Calculations on Si_Hf in monoclinic hafnia (charge +1, spin 1/2, about C1 symmetry, nucleus: Hf with 7 O at 2.02 to 2.39 Å, 2.07 Å from the atom with the most spin) with DFT-HSE06 (remark: the isotropic part lacks core polarization) yield a ¹⁷⁷Hf principal hyperfine coupling constant (smallest in magnitude) of -21.6 MHz, a hafnium-177 hyperfine interaction tensor eigenvalue with the middle absolute value of -22.5 MHz and a largest-magnitude principal value of the ¹⁷⁷Hf hyperfine tensor of -25.0 MHz.